Within HISS, the •Si≡Si3 defect near the Si<sub>2</sub>N<sub>2</sub>O/Si(001) interface (1.0 Å into the Si from interface 2, total charge +1, reaction: Si-H + H in a bond of the channel → bare Si + H2) (remark: one path at one site in one model; the H2 is bound to the site; the same calculation in HSE06 missed its lab check) is found to have an energy of the transition state with respect to a lone neutral dangling bond, a free H<sub>2</sub> molecule and a hole at the Si VBM of 0.36 eV and an energy of the final state with respect to the bare neutral dangling bond, a free H<sub>2</sub> molecule and a hole at the silicon valence band maximum of 0.00 eV.

A Si dangling bond (backed by three Si, a centre of the Pb family) near the interface of (001) silicon with a SiO<sub>2</sub> overlayer (0.9 Å into the Si from interface 1, total charge +1, reaction: Si-H + H on an anion → bare Si + H2) was studied in HSE06 hybrid DFT (remark: one path at one site in one model; the H2 is bound to the site; may include a change elsewhere in the stack; this method missed its lab check), where its energy of the transition state with respect to a lone neutral dangling bond, a free H<sub>2</sub> molecule and a hole at the Si VBM equals 0.62 eV and its energy of the final state with respect to the bare neutral dangling bond, a free H<sub>2</sub> molecule and a hole at the silicon valence band maximum equals 0.14 eV.

Within HSE06 hybrid DFT, a Si dangling bond (backed by two N and one O) near the interface of Si4O5N2 on Si(001) (1.9 Å into the amorphous Si4O5N2 from interface 1, total charge +1, reaction: Si-H + H on an anion → bare Si + H2) (remark: one path at one site in one model; the bonds that change differ from those named; not checked against measurements) is found to have an energy of the transition state with respect to a lone neutral dangling bond, a free H<sub>2</sub> molecule and a hole at the Si VBM of -0.06 eV and an energy of the final state with respect to the bare neutral dangling bond, a free H<sub>2</sub> molecule and a hole at the silicon valence band maximum of -1.18 eV.

a Si dangling bond (backed by two Si and one O) near the interface of HfO2 on Si(001) (0.4 Å into the Si from interface 1, the upper (001) face of Si against HfO2, total charge +1, reaction: among the atoms of Si-H + H in a bond of the channel, a step that breaks Si-H, Si-O and Si-H and forms Si-Si, Si-H, O-H and Hf-O) was studied in HSE06 hybrid DFT (remark: one path at one site in one model; a more direct path may be much lower; not checked against measurements), where its energy of the transition state with respect to a lone neutral dangling bond, a free H<sub>2</sub> molecule and a hole at the Si VBM equals 0.41 eV.

near-interface Si dangling bond (back bonds: 2 Si, 1 O) in a HfO<sub>2</sub>/SiO<sub>2</sub>/Si(001) stack (0.5 Å into the Si from interface 4, the lower (001) face of Si against SiO2, total charge +1, reaction: Si-H + H on an anion → bare Si + H2) was studied in r2SCAN meta-GGA (remark: one path at one site in one model; the same calculation in HSE06 missed its lab check), where its energy of the transition state with respect to a lone neutral dangling bond, a free H<sub>2</sub> molecule and a hole at the Si VBM equals 0.43 eV and its energy of the final state with respect to the bare neutral dangling bond, a free H<sub>2</sub> molecule and a hole at the silicon valence band maximum equals -0.17 eV.